mercury indium gallium selenide Hg₂InGa₃Se₈ [C2] by LDA (remark: doubtful: it includes the strain energy of another functional's geometry) -> mixing enthalpy with respect to I4̄ HgIn₂Se₄ and I4̄ HgGa₂Se₄ 4.674 meV atom⁻¹